First-principles data

We ran DFT-r2SCAN on neutral V_{N} (site 3 of 3) in SrLa2P2N6 [P-1, no. 2] (33-atom host supercell) and found that its net spin magnetization integrated over the cell is 1 μB and its largest on-site spin moment is 0.129 μB. We ran DFT-r2SCAN on H substituting for O in AuOCl [R-3] (1 in 12) and found that its net spin magnetization integrated over the cell is 1 μB and its largest on-site spin moment is 0.200 μB. When neutral Pb_{Se} (next to 3 Pb) in a sheet of PbSnSe2 (36 atoms per supercell, pure elements as reference) is calculated with rVV10 (remark: doubtful), the ΔEf is 1.4 eV. When a (001)-oriented slab of Co5Ni2 (around 11 Å thick, {210} surface in the parent cubic setting) is calculated with PBEsol+DMFT, the maximum dynamically screened moment of a d shell in the paramagnetic state is 1.662 μB, the largest instantaneous d-shell moment m_inst is 1.892 μB and the quasi-particle mass in units of the bare band mass is 2.948. When neutral Zr_{Ti} in a sheet of ZrTi3Se8 (36-atom host supercell) is calculated with SCAN+rVV10, the ionization potential (IP) is 5.5 eV. We ran SevenNet-0 (machine-learned potential) on In_{Y} in Y3BiO6 [R-3, no. 148] (1 of 12 replaced) and found that its substitutional energy is 5.1 eV. When the (100) face of CsPb2Cl5 [Immm, no. 71] (film thickness 10.8 Å) is calculated with DFT-PBEsol, the electron affinity χ is 3.0 eV. When the (001) face of Cs2IrOCl5 [Cmcm, no. 63] (film thickness 12.9 Å) is calculated with HISS, the total magnetic moment per atom is 0.2 μB/atom. When neutral V_{Hf} in Hf2PdH2 [I4/mmm, no. 139] (25 atoms per supercell, pure elements as reference) is calculated with DFT-HSE06 (remark: doubtful: it includes the strain energy of another functional's geometry), the ΔEf is 1.4 eV. When the (001) surface of MoCo2 [Cmcm] (8.2 Å film) is calculated with DFT-r2SCAN (remark: doubtful: it includes the strain energy of another functional's geometry), the specific surface energy is 2.4 J/m2. We ran DFT-PBEsol on Fe substituting for Zn in CdZn2O3 [I-4m2] (1 in 10) (remark: doubtful: the moment doesn't fit the electron count, so bands are partly filled on this k-mesh) and found that its net spin magnetization integrated over the cell is 4.815 μB and its largest on-site spin moment is 3.617 μB. When La6C2N [C2/m] is calculated with DFT-PBEsol, the DOS near EF (about ±0.2 eV) is 0.817 states/eV per atom, the shear modulus (VRH average) is 10.35 GPa, the VRH-averaged elastic modulus E is 28.56 GPa, the Poisson's ratio (Voigt–Reuss–Hill average) is 0.381, the longitudinal sound velocity vl (polycrystalline) is 2.949 km/s and the isotropic aggregate VS is 1.295 km/s.